DFT results

PET-OMat-S (machine-learned potential) predicts that HfTiMoN3 [P3m1] has a lowest optical phonon frequency at Γ (imaginary shown as negative) of 103.5 cm⁻¹.
SevenNet-0 (machine-learned potential) gives orthorhombic CdZnSnO4 [Imma, no. 74] a lowest optical phonon frequency at Γ (imaginary shown as negative) of 49.07 cm⁻¹.
DFT (PBE) predicts that hexagonal K3Cl2Br [P-6m2, no. 187] has a lowest optical phonon frequency at Γ (imaginary shown as negative) of 50.92 cm⁻¹ and a ⟨ε∞⟩ of 2.363.
SevenNet-0 (machine-learned potential) predicts that YCo4Ni [P-6m2] has a lowest optical phonon frequency at Γ (imaginary shown as negative) of 84.57 cm⁻¹.
DFT (PBEsol) gives rhombohedral NiAg [R-3m, no. 166] a lowest optical phonon frequency at Γ (imaginary shown as negative) of 114.8 cm⁻¹.
DFT (PBE) gives orthorhombic MgGeN2 [Pna21] a lowest optical phonon frequency at Γ (imaginary shown as negative) of 159.6 cm⁻¹, a ⟨ε∞⟩ of 5.086 and a static refractive index n(0) averaged over directions of 2.255.
PET-OMAD-S (machine-learned potential) gives hexagonal NbP [P-6m2, no. 187] (+1% biaxial strain in the (0001) plane) a lowest optical phonon frequency at Γ (imaginary shown as negative) of 355.3 cm⁻¹.
MACE-MPA-0 (machine-learned potential) predicts that monoclinic Hf2PtNiSi2 [P21/m, no. 11] has a lowest optical phonon frequency at Γ (imaginary shown as negative) of 82.81 cm⁻¹.